## clean Ru(0001), surface Ru atom (bonded to 9 Ru, and to Cl and Mo of the adsorbate; 0.1 Å above the adsorbate-free surface's top heavy atom) beside the adsorbed product of the step MoO2Cl2 → MoOCl2* + O*, coverage 0.99 per nm²
r2SCAN on r2SCAN+rVV10 geometries results
remark: the product may have lower forms
net Bader charge of the ruthenium atom in the ground state: 0.00 e
final-state Bader charge of Ru, including the core-hole charge: -0.27 e